{"compound": "low-density a-InGaZnO₄ (ρ = 4.75 g/cm³)", "system": "Ga atom (bonded to 4 O; 3.53 Å from the defect) at interstitial H (charge +1; as a hydroxyl; nearest metals Ga at 2.5 Å, In at 2.8 Å, In at 2.9 Å, In at 3.0 Å and In at 3.0 Å)", "method": "LAK on r2SCAN geometries", "remark": "such values missed their lab check; a learned potential made the glass; includes a lasting rearrangement of the glass", "⁷¹Ga C_Q [MHz]": 25.5}
{"compound": "amorphous In-Ga-Zn oxide (In:Ga:Zn = 2:1:1)", "system": "Ga atom (bonded to 5 O at 1.80 to 2.14 Å), defect-free, quenched sample 2", "method": "DFT-r2SCAN", "remark": "such values missed their lab check; a learned potential made the glass", "⁷¹Ga C_Q [MHz]": 16.2, "quadrupole asymmetry parameter η": 0.46}